DFT results

formula	symmetry	system	method	remark	result
triclinic Mg2Zn2S3Se	P1	P1 order with 50% unlike pairs	PBE	doubtful: it relaxed to a cell whose proportions differ from the given one's by over 8%	calculated band gap 2.00 eV
trigonal Sc4InBN6	P3m1	-	PBEsol	-	hole mass (harmonic mean over directions) 0.628 m_e
InGaSb2	P3m1	+1% biaxial strain in the (0001) plane	PBEsol	-	strain normal to the (0001) plane -0.502 %
trigonal ordered Ga0.5Al0.5As	P3m1	+2.4% biaxial strain in the (0001) plane	r2SCAN	-	lattice constant a 4.096 Å; lattice constant c 13.06 Å; density 4.316 g/cm³; mean distance to the nearest neighbour 2.471 Å; shortest distance from As to its first shell of neighbours 2.469 Å; longest distance from As to its first shell of neighbours 2.498 Å